{"formula": "Σ3(112) boundary in molybdenum containing an interstitial carbon impurity at site 1", "xc": "DFT-r2SCAN", "average segregation energy per defect [eV]": -1.54, "grain boundary energy per unit area [J m-2]": -1.35, "excess volume per unit grain boundary area [angstrom]": 0.482, "specific resistance [fΩ m²]": 1.048}
{"formula": "O on Fe(110) under -2% strain", "xc": "r2SCAN (VASP, four layers)", "E_ads(O) at 1/4 ML [eV]": -3.62}
{"formula": "lead hop from Si(II) to Si(IV) across bridge 26 (Si–O–Si angle 159°), with sulfur replacing the bridging oxygen, at a rough interface between (001) silicon and SiO2", "xc": "r2SCAN (CP2K, relaxed, arrangements: 3, force limit: 0.02)", "final-state energy relative to the initial state of the hop [eV]": 0.160}
{"formula": "O adsorbed on monolayer Pd on Ag(111) under +4% strain", "xc": "the mean of r2SCAN and BEEF-vdW", "E_ads(O) at 1/4 ML [eV]": -1.44, "adsorbate-induced work function change at 1/4 ML [eV]": 0.53, "energy change ΔE for reversing the order of the top two layers beneath an oxygen adlayer [eV atom⁻¹]": 0.27}
{"formula": "3-fold supercell of a Σ3(111) copper grain boundary containing a monovacancy at the most compressed site", "xc": "r2SCAN (our DFT code, on a learned potential's structure, mesh ang: 32)", "average segregation energy per defect [eV]": -0.00712, "grain boundary energy per unit area [J m-2]": 1.137}
{"formula": "oxygen on a monolayer of Ni on Cu on Ni(111) at +3% strain", "xc": "the mean of r2SCAN and BEEF-vdW", "E_ads(O) at 1/4 ML [eV]": -2.72, "energy change ΔE for reversing the order of the top two layers beneath an oxygen adlayer [eV atom⁻¹]": 0.40}
{"formula": "O2 on a single molybdenum adlayer on the (110) face of tungsten with 1/4 of a monolayer of chemisorbed oxygen", "xc": "HSE06 (VASP, layers: 4)", "O2 dissociation energy barrier ΔE‡ [eV]": 0.11, "O2 dissociative chemisorption energy [eV]": -7.34, "Φ before O2 adsorption [eV]": 4.67}
{"formula": "Sb for Si in plane 3 (site 1, with 4 Si as neighbours) at a contact of amorphous Ti0.50Si0.50 on Si, sample 14", "xc": "HSE06 with spin–orbit coupling", "remark": "the film changed", "ΔE_seg (bulk reference) [eV]": -0.76, "electron Schottky barrier shift ΔφBn [eV]": 0.068}
{"formula": "O* on Pt_ML/Ag/Pt(111)", "xc": "BEEF-vdW (VASP, free layers: 3, k points: 12, layers: 6, spin orbit: False)", "E_ads(O) at 1/4 ML [eV]": -0.94, "O–surface stretching frequency at 1/4 ML [cm^-1]": 440}
{"formula": "C-doped Rh Σ11(332) GB (interstitial site 1)", "xc": "r2SCAN (our DFT code, on a learned potential's structure, mesh ang: 32)", "average segregation energy per defect [eV]": -0.14}
{"formula": "Se for Si in plane 1 (site 1, with 4 Si as neighbours) at a contact of amorphous Pt0.50Si0.50 on Si, sample 1", "xc": "HSE06 with spin–orbit coupling", "ΔE_seg (bulk reference) [eV]": -1.68, "electron Schottky barrier shift ΔφBn [eV]": -0.558}
{"formula": "Ge-site Ga impurity in an a-Ti0.50(Si,Ge)0.50 film contacting Si0.5Ge0.5 (site 1 of sample 13, coordination shell of 5 Ti and 1 Ge)", "xc": "DFT-r2SCAN", "excess volume introduced by the dopant [Å^3]": -1.95, "residual energy following removal of the dopant impurity [eV]": 0.00030, "unrecovered volume change after removing the dopant (magnitude) [Å^3]": 0.12}
{"formula": "Σ5(310) tilt GB of Mo", "xc": "DFT-r2SCAN", "grain boundary energy per unit area [J m-2]": 1.83, "excess volume per unit grain boundary area [angstrom]": 0.254, "specific resistance [fΩ m²]": 0.64}
{"formula": "Σ19(116) grain boundary in Mo with substitutional O at the loose site", "xc": "DFT-r2SCAN", "excess volume per unit grain boundary area [angstrom]": 0.919, "specific resistance [fΩ m²]": 1.053}
{"formula": "C atom jumping along Si(0)–Si(III)–O in Si(110)/SiO2 interface model A (entry 62, Si–Si = 2.34 Å, Si–O–Si = 150°) at strain ε = -3.5%", "xc": "HSE06 (VASP, on a learned potential's structure)", "migration barrier Em [eV]": 4.00}
{"formula": "substitutional Ga on Si site 5 (6 Ti and 2 Si neighbors) in the film of the amorphous Ti0.50Si0.50/Si contact (sample 6)", "xc": "DFT-r2SCAN", "excess volume introduced by the dopant [Å^3]": 0.879, "residual energy following removal of the dopant impurity [eV]": 0.00053, "unrecovered volume change after removing the dopant (magnitude) [Å^3]": 0.14}
{"formula": "Σ17(410) copper grain boundary with sulfur segregated to interstitial site 1", "xc": "r2SCAN (our DFT code, on a learned potential's structure)", "specific resistance [fΩ m²]": 0.703}
{"formula": "atomic oxygen on the Co–Co–Cu(111) surface", "xc": "the mean of r2SCAN and BEEF-vdW", "E_ads(O) at 1/4 ML [eV]": -2.64, "adsorbate-induced work function change at 1/4 ML [eV]": 0.59, "energy change ΔE for reversing the order of the top two layers beneath an oxygen adlayer [eV atom⁻¹]": 0.00}
{"formula": "sulfur replacing silicon at site 3 (surrounded by 3 Ti and 3 Si) in atomic plane 2 of sample 11 of an amorphous Ti0.50Si0.50 contact on silicon", "xc": "HSE06 with spin–orbit coupling", "ΔE_seg (bulk reference) [eV]": -2.38, "electron Schottky barrier shift ΔφBn [eV]": -0.021}
{"formula": "oxygen on a monolayer of Ti on Pt on Pd(111) at +3% strain", "xc": "the mean of r2SCAN and BEEF-vdW", "E_ads(O) at 1/4 ML [eV]": -6.61, "oxygen adsorption energy for the coverage step from 1/4 to 1/2 ML [eV]": -5.46, "O adsorption energy (θ = 1/2 → 1 ML) [eV]": -4.96, "adsorbate-induced work function change at 1/4 ML [eV]": 0.09, "O–surface stretching frequency at 1/4 ML [cm^-1]": 457, "energy change ΔE for reversing the order of the top two layers beneath an oxygen adlayer [eV atom⁻¹]": 1.6}
{"formula": "oxygen chemisorbed on a one-atom-thick technetium overlayer on the (111) face of gold", "xc": "the mean of r2SCAN and BEEF-vdW", "E_ads(O) at 1/4 ML [eV]": -4.20, "oxygen adsorption energy for the coverage step from 1/4 to 1/2 ML [eV]": -4.23, "O adsorption energy (θ = 1/2 → 1 ML) [eV]": -3.21, "adsorbate-induced work function change at 1/4 ML [eV]": -0.28, "O–surface stretching frequency at 1/4 ML [cm^-1]": 393, "energy change ΔE for reversing the order of the top two layers beneath an oxygen adlayer [eV atom⁻¹]": 1.4}
{"formula": "B hopping along Si³⁺-NH(for O)-Si⁴⁺ at a Si(110)/SiO2 interface, model E (across 2: Si-O-Si 121°) with charge +1", "xc": "HSE06 (VASP, on relaxed structures, arrangements: 3, mesh: 1, repeats: 2x1x1)", "final-state energy relative to the initial state of the hop [eV]": -0.200}
{"formula": "surface oxygen on a monolayer Ru film on Re(0001) after 15 × 10⁻⁶ Torr·s of O2 at 400 K", "xc": "kinetic Monte Carlo on BEEF-vdW (VASP)", "O adatom coverage [ML]": 0.55}
{"formula": "a Σ5(210) grain boundary in Cu, second form, with C in hole 2 and O for its roomy atom", "xc": "PET-MAD (a learned potential)", "average segregation energy per defect [eV]": -0.7, "grain boundary energy per unit area [J m-2]": 0.27, "excess volume per unit grain boundary area [angstrom]": 0.857}
{"formula": "S-doped Rh Σ13(134) GB (interstitial site 3)", "xc": "r2SCAN (our DFT code, on a learned potential's structure, grain ang: 18, mesh ang: 44, relaxed ang: 12)", "average segregation energy per defect [eV]": -2.67}
{"formula": "oxygen on a monolayer of Ir on Rh(111) at +6% strain", "xc": "the mean of r2SCAN and BEEF-vdW", "E_ads(O) at 1/4 ML [eV]": -2.24, "oxygen adsorption energy for the coverage step from 1/4 to 1/2 ML [eV]": -1.44, "energy change ΔE for reversing the order of the top two layers beneath an oxygen adlayer [eV atom⁻¹]": -0.24}
{"formula": "B for Si in plane 1 (site 3, with 4 Ti and 2 Si as neighbours) at a contact of amorphous Ti0.50Si0.50 on Si, sample 7", "xc": "DFT-r2SCAN", "excess volume introduced by the dopant [Å^3]": -8.24, "residual energy following removal of the dopant impurity [eV]": 0.0013, "unrecovered volume change after removing the dopant (magnitude) [Å^3]": 0.021}
{"formula": "oxygen migration along O–Si⁴⁺–O in amorphous SiO2 under +5.0% strain (model G, site 62, Si–O–Si angles of 130° and 134°)", "xc": "DFT-HSE06", "final-state energy relative to the initial state of the hop [eV]": -0.560, "migration barrier Em [eV]": 1.13}
{"formula": "Ru (31-40) grain boundary (structure 2) with C at interstitial site 1", "xc": "r2SCAN (our DFT code, on a learned potential's structure, mesh ang: 32)", "average segregation energy per defect [eV]": -1.14}
{"formula": "insertion GaH + FH2Si–NH2 → FH2Si–GaH–NH2", "xc": "ωB97M-V (Psi4)", "ΔE‡_ins [kJ/mol]": 73.56}
{"formula": "O adsorbed on a Co/Ni/Co(0001) sandwich structure strained by +1%", "xc": "r2SCAN (VASP)", "E_ads(O) at 1/4 ML [eV]": -2.84}
{"formula": "Mo Σ5(310) GB with interstitial C (site 1) and S substituting for Mo at both the large- and small-volume sites in the 3× supercell", "xc": "LDA (CP2K, on a learned potential's structure, mesh ang: 28, transmission mesh ang: 130)", "specific resistance [fΩ m²]": 1.117}